Simulation summary

When Mo₂ZrHfSi₂ [#26] (-0.8% isotropic strain within the (001) plane) is calculated with MS2, the N(E) within ~0.4 eV of E_F is 0.429 states/eV per atom. When NiCo₂VSi₂ [#26] (+1.6% isotropic strain within the (001) plane) is calculated with DFT (LDA), the N(E) within ~0.4 eV of E_F is 0.982 states/eV per atom, the degree of spin polarisation around E_F is 13.58 % and the largest atomic spin magnetic moment is 1.026 Bohr magnetons.